MACE-MPA-0 (machine-learned potential) predicts that N2OSiTi (space group Cm, monoclinic) has a mean atomic volume of 13.2 Å³/atom.